Calculated properties

Within MACE-MPA-0+D3(BJ) (machine-learned potential), CsAu$_2$P (Cmcm, no. 63) is found to have a Voigt–Reuss–Hill shear modulus of 9.60 GPa, a polycrystalline Young's modulus (Hill) of 25.86 GPa, a Voigt-Reuss-Hill Poisson ratio ν$_{VRH}$ of 0.347, an aggregate compressional wave velocity V$_P$ of 2.360 km/s, a polycrystalline transverse sound velocity of 1.142 km/s and a θ$_D$ from the mean sound velocity of 121.0 K.
Mg$_3$TaTi$_2$Os$_6$ (Cmmm, no. 65) was studied in PET-MAD-S 1.6 (machine-learned potential), where its Voigt–Reuss–Hill shear modulus equals 80.59 GPa, its polycrystalline Young's modulus (Hill) equals 207.7 GPa, its highest Gamma-point phonon wavenumber of the calculated cell equals 350.9 1/cm, its mixing enthalpy with respect to P4/mmm MgTaOs$_2$ and P4/mmm MgTiOs$_2$ equals -4.998 meV/atom, its Voigt-Reuss-Hill Poisson ratio ν$_{VRH}$ equals 0.289 and its aggregate compressional wave velocity V$_P$ equals 4.459 km/s.
TiIrRhAl (Imm2) was studied in MACE-MPA-0 (machine-learned potential), where its Voigt–Reuss–Hill shear modulus equals 94.54 GPa, its polycrystalline Young's modulus (Hill) equals 249.9 GPa, its elastic constant C$_{11}$ equals 332.8 GPa, its elastic constant C$_{12}$ equals 170.1 GPa, its elastic constant C$_{13}$ equals 195.7 GPa and its elastic constant C$_{33}$ equals 313.2 GPa.
Within MACE-MPA-0+D3(BJ) (machine-learned potential), AlGa$_4$NP$_4$ (P1, no. 1) is found to have a Voigt–Reuss–Hill shear modulus of 44.05 GPa, a polycrystalline Young's modulus (Hill) of 114.0 GPa, a highest Gamma-point phonon wavenumber of the calculated cell of 532.7 1/cm, a mixing enthalpy with respect to I$\bar{4}$ Al$_5$NP$_4$ and I$\bar{4}$ Ga$_5$NP$_4$ of -8.276 meV/atom, a Voigt-Reuss-Hill Poisson ratio ν$_{VRH}$ of 0.294 and a hardness (Vickers, empirical estimate) of 6.652 GPa.
Within MACE-MPA-0 (machine-learned potential), Sr$_4$Ir$_2$CdIn$_3$ (Cm, no. 8) is found to have a Voigt–Reuss–Hill shear modulus of 15.04 GPa, a polycrystalline Young's modulus (Hill) of 39.63 GPa, a highest Gamma-point phonon wavenumber of the calculated cell of 142.4 1/cm, a mixing enthalpy with respect to C2/m Sr$_2$IrCd$_2$ and C2/m Sr$_2$IrIn$_2$ of 9.914 meV/atom, a Voigt-Reuss-Hill Poisson ratio ν$_{VRH}$ of 0.318 and an aggregate compressional wave velocity V$_P$ of 2.891 km/s.
CdPbHg$_2$Zn$_2$S$_6$ (P1, no. 1) was studied in PET-OMAD-S+D3(BJ) (machine-learned potential), where its Voigt–Reuss–Hill shear modulus equals 22.80 GPa, its polycrystalline Young's modulus (Hill) equals 60.57 GPa, its highest Gamma-point phonon wavenumber of the calculated cell equals 319.8 1/cm, its mixing enthalpy with respect to C2 CdHgZnS$_3$ and C2 PbHgZnS$_3$ equals 2.041 meV/atom, its Voigt-Reuss-Hill Poisson ratio ν$_{VRH}$ equals 0.328 and its aggregate compressional wave velocity V$_P$ equals 3.506 km/s.
Within DFT (r2SCAN), gold (remark: doubtful) is found to have a Voigt–Reuss–Hill shear modulus of 18.27 GPa, a polycrystalline Young's modulus (Hill) of 52.72 GPa, an elastic constant C$_{11}$ of 168.1 GPa, an elastic constant C$_{12}$ of 146.5 GPa, a Voigt-Reuss-Hill Poisson ratio ν$_{VRH}$ of 0.443 and an aggregate compressional wave velocity V$_P$ of 3.094 km/s. Measurements on it find a shear modulus of 27 GPa (fcc), a Young's modulus of 80 GPa (fcc, 298 K), a C11 of 186 GPa (fcc, single crystal, 298 K), a C12 of 163.8 GPa (fcc, single crystal, 298 K), a Poisson's ratio of 0.42 (hard drawn) and a longitudinal speed of sound of 3.24 km/s (approximate).
Sr$_2$Ba$_3$CaN$_2$Sb$_2$ (Fmmm, no. 69) was studied in DFT (r2SCAN), where its Voigt–Reuss–Hill shear modulus equals 35.08 GPa, its polycrystalline Young's modulus (Hill) equals 84.01 GPa, its mixing enthalpy with respect to P4/mmm SrCa$_2$NSb and P4/mmm SrBa$_2$NSb equals 20.01 meV/atom, its Voigt-Reuss-Hill Poisson ratio ν$_{VRH}$ equals 0.198, its aggregate compressional wave velocity V$_P$ equals 4.316 km/s and its polycrystalline transverse sound velocity equals 2.650 km/s.
W$_2$Mo$_{13}$ (P$\bar{1}$, no. 2) was studied in EAM (force field), where its Voigt–Reuss–Hill shear modulus equals 128.5 GPa, its polycrystalline Young's modulus (Hill) equals 334.5 GPa, its Voigt-Reuss-Hill Poisson ratio ν$_{VRH}$ equals 0.301, its aggregate compressional wave velocity V$_P$ equals 6.297 km/s, its polycrystalline transverse sound velocity equals 3.359 km/s and its θ$_D$ from the mean sound velocity equals 446.2 K.
Within PET-OMat-S (machine-learned potential), Fe$_2$Sb$_3$ (R$\bar{3}$c, no. 167) is found to have a Voigt–Reuss–Hill shear modulus of 38.70 GPa, a polycrystalline Young's modulus (Hill) of 103.7 GPa, an elastic constant C$_{11}$ of 142.2 GPa, an elastic constant C$_{12}$ of 98.32 GPa, an elastic constant C$_{13}$ of 92.52 GPa and an elastic constant C$_{33}$ of 127.5 GPa.
Within rVV10, InSbS2 (Cm) is found to have a Voigt–Reuss–Hill shear modulus of 14.49 GPa, a polycrystalline Young's modulus (Hill) of 38.14 GPa and a Voigt-Reuss-Hill Poisson ratio ν$_{VRH}$ of 0.316.
Ta$_3$RhPt$_2$ (P4/mmm, no. 123) was studied in PET-MAD-S 1.6 (machine-learned potential), where its Voigt–Reuss–Hill shear modulus equals 93.02 GPa, its polycrystalline Young's modulus (Hill) equals 246.0 GPa, its elastic constant C$_{11}$ equals 407.0 GPa, its elastic constant C$_{12}$ equals 108.6 GPa, its elastic constant C$_{13}$ equals 163.1 GPa and its elastic constant C$_{33}$ equals 395.2 GPa.